Simulation summary

- TaNbC2 (R-3m), Si substituting for C, 1 in 14: PBEsol mean density of states in a window of roughly ±0.4 eV centred on EF 0.340 states/eV per atom
- Au2In3Sn (R-3m, no. 166): r2SCAN mean density of states in a window of roughly ±0.4 eV centred on EF 0.303 states/eV per atom
- RbAg4In6 (P-6m2, no. 187): rev-vdW-DF2 mean density of states in a window of roughly ±0.4 eV centred on EF 0.343 states/eV per atom
- TaPbS2 (P6_3/mmc, no. 194), As-on-Pb substitution, 1/8 substitution: PBEsol (remark: doubtful) mean density of states in a window of roughly ±0.4 eV centred on EF 0.329 states/eV per atom
- B2 TaMo: PBEsol (remark: doubtful) mean density of states in a window of roughly ±0.4 eV centred on EF 0.660 states/eV per atom
- CoNiSi4 (R-3m, no. 166): PBE mean density of states in a window of roughly ±0.4 eV centred on EF 0.185 states/eV per atom
- ZrMoS4 (P-6m2, no. 187), P-on-S substitution (next to 3 Mo), 1/16 substitution: PBE+D3(BJ) mean density of states in a window of roughly ±0.4 eV centred on EF 0.266 states/eV per atom
- WSi2 (tungsten disilicide) (Immm, no. 71), neutral C interstitial defect, (100)-oriented, in-plane biaxial strain of -0.5%, supercell size 27 atoms: PBE mean density of states in a window of roughly ±0.4 eV centred on EF 0.163 states/eV per atom